BaAuSi2P3 in #11
functional: optB88-vdW
remark: doubtful: it includes the strain energy of another functional's geometry
formation energy: -0.49 eV atom⁻¹

Mg2Cd2HgSeTe4 in #8
functional: r2SCAN+D3(BJ)
remark: doubtful: it includes the strain energy of another functional's geometry
mixing energy relative to Cd4HgSeTe4 and Mg4HgSeTe4 in the Imm2 structure: 1.708 meV per atom